## amorphous InZnO_x (In/Zn = 1/5), Zn atom (with a share of the trapped electrons; neighbours O at 1.91, 1.96 and 2.37 Å; nearest metal Zn at 2.43 Å; 1.7 Å from the defect) at an O vacancy (charge 0; the missing O was bonded to 4 Zn; nearest metals Zn at 1.6 Å, Zn at 1.7 Å, Zn at 1.8 Å, Zn at 2.5 Å and In at 3.0 Å)
HSE06 ΔSCF on r2SCAN geometries results
remark: not checked against measurements; a learned potential made the glass; it may ionize in a larger cell
core-level Zn 2p binding-energy shift (relative to its element's mean in the defect-free film): 0.08 eV